DFT results

According to r2SCAN, Ca2AgGa [Amm2] has a worst-axis ρ0λ of 20.1 ×10⁻¹⁶ Ω m².
According to r2SCAN, La3Sc2S7 [Cm] has a worst-axis ρ0λ of 468 ×10⁻¹⁶ Ω m².
According to r2SCAN, La2PtCuSn4 [Amm2] has a worst-axis ρ0λ of 45.8 ×10⁻¹⁶ Ω m².
According to r2SCAN, CaMg7Zn5 [Imm2] has a worst-axis ρ0λ of 17.5 ×10⁻¹⁶ Ω m².
According to r2SCAN, La2Zn3Sn [Fmmm] has a worst-axis ρ0λ of 39.4 ×10⁻¹⁶ Ω m² and a current spin polarisation P of 32 %.
According to r2SCAN, ScMg3In [R3m] has a worst-axis ρ0λ of 16.5 ×10⁻¹⁶ Ω m².
At the r2SCAN level, BaPdPtGe2 [I-4m2] shows a worst-axis ρ0λ of 31.4 ×10⁻¹⁶ Ω m².
At the r2SCAN level, Y6Ru5Cu [Immm] shows a worst-axis ρ0λ of 13.4 ×10⁻¹⁶ Ω m².
At the r2SCAN level, SrMgAu2 [R-3m] shows a worst-axis ρ0λ of 24.3 ×10⁻¹⁶ Ω m².
At the r2SCAN level, HfPt2Zn3 [P6/mmm] shows a worst-axis ρ0λ of 17.0 ×10⁻¹⁶ Ω m².
At the r2SCAN level, La8RuIrPd2 [P2/m] shows a worst-axis ρ0λ of 35.1 ×10⁻¹⁶ Ω m².
At the r2SCAN level, V2CoPt6 [Fmmm] shows a worst-axis ρ0λ of 25.7 ×10⁻¹⁶ Ω m².
According to r2SCAN, Zr2RhAs [P21/m] has a worst-axis ρ0λ of 20.0 ×10⁻¹⁶ Ω m².
At the r2SCAN level, Sc2Zr3Sb3 [P63/mcm] shows a worst-axis ρ0λ of 33.2 ×10⁻¹⁶ Ω m².
According to r2SCAN, Ce7Ni3 [P63mc] has a worst-axis ρ0λ of 38.5 ×10⁻¹⁶ Ω m².
According to r2SCAN, La2NiPt3Ga4 [P-4m2] has a worst-axis ρ0λ of 39.1 ×10⁻¹⁶ Ω m².